{"compound": "MoS2/GeH van der Waals heterostructure", "method": "r2SCAN+rVV10 with HSE06 band edges", "conduction-band offset (MoS2 minus GeH) [eV]": -1.02}
{"compound": "Ba2In2O5(100)/CdSiAs2(101) interface", "method": "r2SCAN+rVV10", "W_sep [J m⁻²]": 1.66, "shortest nearest-neighbor distance across the interface [Å]": 1.60, "interface dipole potential step ΔV [eV]": 0.563}
{"compound": "Ru(0001)/SrPd2(100) interface, fit 3", "method": "r2SCAN+rVV10", "W_sep [J m⁻²]": 2.85, "shortest nearest-neighbor distance across the interface [Å]": 2.47, "contact potential difference Φ(Ru) − Φ(SrPd2) [eV]": 1.31}
{"compound": "YPt2(111)/cubic ZrO2(111) interface", "method": "r2SCAN+rVV10", "remark": "this method failed a lab check: work of separation", "W_sep [J m⁻²]": 1.81}
{"compound": "a-SiO2/neodymium oxide/a-HfO2 heterostructure", "method": "r2SCAN", "remark": "a learned potential made the glass", "thickness increase [Å]": 2.70, "formation energy E_f per cation (crystalline oxide reference) [eV]": -0.358}
{"compound": "FeRh(110)/cubic TaN(100) interface, fit 2", "method": "r2SCAN+rVV10", "W_sep [J m⁻²]": 3.09, "shortest nearest-neighbor distance across the interface [Å]": 2.49, "contact potential difference Φ(FeRh) − Φ(TaN) [eV]": 1.73}
{"compound": "LaMg6Ge2", "space_group": "C2/m", "method": "r2SCAN", "bulk elastic modulus [GPa]": 47}
{"compound": "ZnTe(110)–TaN interface", "method": "r2SCAN with HSE06 band edges", "remark": "this method failed a lab check: a barrier's change between two contacts on one III–V crystal; this method failed a lab check: a barrier's change between two nitrides or other such compounds on Si or Ge", "electron Schottky barrier [eV]": 0.922, "hole Schottky barrier [eV]": 1.04}